Computed values

According to r2SCAN meta-GGA, Sc6IrSe2 (scandium iridium selenide) (P-62m, No. 189) has a mean atoms-in-molecules (AIM) basin volume for Sc of 13.7 Å3, a mean atoms-in-molecules (AIM) basin volume for Ir of 38.5 Å3 and a mean atoms-in-molecules (AIM) basin volume for Se of 30.1 Å3. At the r²SCAN+rVV10 level, NaZnInCl4 (P21/m) shows an atomic volume of 25.8 Å³/atom. At the r2SCAN meta-GGA level, the Sc-Cu compound Sc2Cu (Pnma, No. 62) shows a PDOS(EF) of scandium 3d orbitals per eV per atom of Sc of 0.72 and a PDOS(EF) of copper 3d orbitals per eV per atom of Cu of 0.061. At the r2SCAN meta-GGA level, the Mg-Ir-In compound Mg4IrIn3 (P4/mmm, No. 123) shows a free-carrier plasma energy without interband screening of 7.18 eV, a lowest principal unscreened plasma frequency of 6.66 eV, a lowest volume plasmon energy Ep of 12.12 eV, a −Re(ε)/Im(ε) at a wavelength of 633 nm of 1.3, a solar absorptance at zero transmittance of 20 % and a visible transmittance T_vis at a film thickness of 10 nm of 21 %. According to r2SCAN meta-GGA, η-Ti3NiAl2O has a PDOS(EF) of titanium 3d orbitals per eV per atom of Ti of 0.91, a PDOS(EF) of nickel 3d orbitals per eV per atom of Ni of 0.47, a PDOS(EF) of aluminum 3p orbitals per eV per atom of Al of 0.11 and a PDOS(EF) of oxygen 2p orbitals per eV per atom of O of 0.053. At the r2SCAN meta-GGA level, La2ScMgO (lanthanum scandium magnesium oxide) (P4/mmm, No. 123) shows a K0 of 57 GPa. According to r²SCAN+rVV10, RbNpSn2Br8 (P2/m) has a site-projected magnetic moment of Np of 3.75 μB. At the r2SCAN meta-GGA level, Cu2AlGeS4 (I-42m, No. 121) shows a ρλ figure of merit along the worst transport axis of 143 ×10⁻¹⁶ Ω m². At the r2SCAN meta-GGA level, the Sc-Mg-Co compound Sc4Mg3Co (P4/mmm, No. 123) shows a n(Sc 3d) per atom summed over filled states of 2.1, a mean energy of the filled scandium 3d states measured from the Fermi level of -1.25 eV, a n(Co 3d) per atom summed over filled states of 7.8 and a mean energy of the filled cobalt 3d states measured from the Fermi level of -2.16 eV. According to r2SCAN meta-GGA, LaGaV2O8 (P-3m1) has a mean atoms-in-molecules (AIM) basin volume for La of 18.9 Å3, a mean atoms-in-molecules (AIM) basin volume for Ga of 6.8 Å3, a mean atoms-in-molecules (AIM) basin volume for V of 7.5 Å3 and a mean atoms-in-molecules (AIM) basin volume for O of 15.7 Å3. According to r2SCAN meta-GGA, Zr4VNi4P4 (zirconium vanadium nickel phosphide) (I4/m, No. 87) has a G-modulus of 101 GPa, a Young's modulus E of 258 GPa, a transverse contraction ratio of 0.27, a ρ_calc of 6.98 g/cm3, a bulk modulus −V(∂P/∂V) of 187 GPa and a universal anisotropic index of 0.12. At the r²SCAN+rVV10 level, CsAgZn2Cl6 (C2/c) shows an energy above the convex hull of 24 meV atom⁻¹, a cohesion energy of 2.99 eV/atom and a ρ_calc of 3.59 g/cm3. According to r2SCAN meta-GGA, HfZr2PdCu2Al3 (Amm2, No. 38) has an average interband contribution to Im(ε) in the 800–2500 nm range of 36. At the r²SCAN shifted to the HSE06 gap level, ErAc2ScO6 (erbium actinium scandium oxide) (P2_1/c, No. 14) (remark: 4f levels left out) shows an E_onset (direct absorption, α = 1/μm) of 6.34 eV, a computed energy difference ΔE (absorption onset minus band gap) of 0.22 eV, an E_onset (direct absorption, α = 10/μm) of 6.62 eV, a coefficient of direct absorption for 589 nm light of 0.00 per μm and an ideal solar cell efficiency for a 0.5 μm thick absorber with direct absorption only of 0.0 %. At the r²SCAN+rVV10 level, Ce2At3Br3 (P-6, No. 174) shows a formation energy of -1.76 eV/atom. According to r2SCAN meta-GGA, BaCu2BSe4 (I-42m) has a free-carrier plasma energy without interband screening of 2.11 eV, a lowest principal unscreened plasma frequency of 2.01 eV, a lowest volume plasmon energy Ep of 14.46 eV, a solar absorptance at zero transmittance of 75 %, a visible transmittance T_vis at a film thickness of 10 nm of 83 % and a width of the hyperbolic region of 0.00 eV. According to r2SCAN meta-GGA, the Y-Fe-Ga compound Y4Fe4Ga (C2/m, No. 12) has a n(Y 4d) per atom summed over filled states of 2.1, a mean energy of the filled yttrium 4d states measured from the Fermi level of -1.68 eV, a n(Fe 3d) per atom summed over filled states of 6.8, a mean energy of the filled iron 3d states measured from the Fermi level of -2.27 eV, a n(Ga 4s) per atom summed over filled states of 1.2 and a mean energy of the filled gallium 4s states measured from the Fermi level of -6.72 eV. According to r2SCAN meta-GGA, BaHf2O5 (barium hafnium oxide) (C2/m, No. 12) has a m*h,b of 3.2 m_0 and a hole eff. mass (c direction) of 3.3 m_0. According to r2SCAN meta-GGA, the Sr-Ag-Ga compound SrAg2Ga2 (P4/nmm, No. 129) has a C11 of 92.1 GPa, a C12 of 31.1 GPa, a C13 of 57.9 GPa, a C33 of 83.1 GPa, a C44 of 26.4 GPa and a C66 of 17.7 GPa. At the r2SCAN meta-GGA level, La2Zn3Ga5 (Ibam) shows a Zn–Ga nearest-neighbor distance of 2.46 Å and a La–Ga nearest-neighbor distance of 3.25 Å. According to r²SCAN+rVV10, UO2(H2AsO4)2·H2O (C2/c, No. 15) has an energy above the convex hull of 0.0 meV atom⁻¹, a cohesion energy of 4.49 eV/atom, a ρ_calc of 4.53 g/cm3 and a formation energy with SOC of -1.618 eV/atom. According to r²SCAN+rVV10, RbScSe2 (P63/mmc) has a me* (∥ ab) of 0.64 m_0 and a c-axis electron effective mass of 0.94 m_0. According to r2SCAN meta-GGA, the Sc-Zr-Ir-Zn compound ScZrIrZn (F-43m, No. 216) has a 450 nm reflectance of 38 %, a 550 nm reflectance of 37 %, a 633 nm reflectance of 48 % and a 650 nm reflectance of 50 %. At the HSE06 hybrid DFT level, Rb3Pr2AcTe6 (C2/m) (remark: 4f levels left out) shows a computed bandgap energy of 2.13 eV. At the r2SCAN meta-GGA level, the Mg-Rh-Ir compound MgRh4Ir3 (C2/m, No. 12) shows a Fermi-level DOS including spin-orbit effects of 0.83 per eV per atom and an atomisation energy per atom including spin-orbit effects of 5.38 eV/atom. At the r2SCAN meta-GGA level, CaNbO3 (calcium niobium oxide) (P-1, No. 2) shows a n(Nb 4d) per atom summed over filled states of 2.9, a DOS-weighted average of E − E_VBM over occupied Nb 4d states of -4.66 eV, a n(O 2p) per atom summed over filled states of 5.0 and a DOS-weighted average of E − E_VBM over occupied O 2p states of -4.90 eV. According to r2SCAN meta-GGA, ZrCo6Al5 (Cmmm) has a ρλ figure of merit along the worst transport axis of 51.9 ×10⁻¹⁶ Ω m². At the r²SCAN+rVV10 level, K2Cu2PuSe4 (potassium copper plutonium selenide) (C2/m, No. 12) shows a VB1–VB2 splitting in the spin channel of the VBM of 0.09 eV. According to r2SCAN meta-GGA, the Cu-Ag compound Cu6Ag (Immm, No. 71) has a free-carrier plasma energy without interband screening of 8.63 eV, a lowest principal unscreened plasma frequency of 8.43 eV, a −Re(ε)/Im(ε) at a wavelength of 633 nm of 1.4, a solar absorptance at zero transmittance of 19 %, a visible transmittance T_vis at a film thickness of 10 nm of 41 % and an average interband contribution to Im(ε) in the 800–2500 nm range of 5.3. At the r²SCAN+rVV10 level, C38H38O4 (P-1, No. 2) shows an energy above the convex hull of 144 meV atom⁻¹, a cohesion energy of 5.05 eV/atom and a ρ_calc of 1.31 g/cm3. At the r2SCAN meta-GGA level, NaCuPO4 (P2_12_12_1, No. 19) shows a C11 of 131 GPa, a C12 of 27.5 GPa, a C13 of 41.1 GPa, a C22 of 52.9 GPa, a C23 of 23.6 GPa and a C33 of 146 GPa. At the r²SCAN+rVV10 level, Ba2La3S6 (C2/m) shows a lightness (L*) of 42, a CIE 1976 a* coordinate of 4, a CIELAB b* (+ yellow, − blue) of -8 and a C* value in CIELAB color space of 9.